Computed values

r2SCAN+SOC run on Sr₂Ca₆Ir (Fm3̄m, No. 225), Pt_Ir, site fraction 1/4 finished: near-Fermi-level density of states (DOS, window half-width ≈ 0.4 eV) = 0.881 states/eV per atom
r2SCAN run on TaCo₄ (I4/m, No. 87) finished: near-Fermi-level density of states (DOS, window half-width ≈ 0.4 eV) = 0.862 states/eV per atom, spin polarization near EF = -50.17 %, maximum site-projected spin moment = 1.507 μB
LDA run on PbZnTe₂ (R3m, No. 160), nanosheet, 1-layer (remark: doubtful) finished: CBM depth below vacuum = 4.59 eV
rev-vdW-DF2 run on Ti₂PtPdIn₂ (P6̄m2, No. 187) finished: near-Fermi-level density of states (DOS, window half-width ≈ 0.4 eV) = 0.755 states/eV per atom